Simulation summary

Ga3AsPSb (space group P1) by PBEsol+D3 -> excess enthalpy over a mechanical mixture of Imm2 Ga3As2Sb and Imm2 Ga3P2Sb 1.605 meV atom⁻¹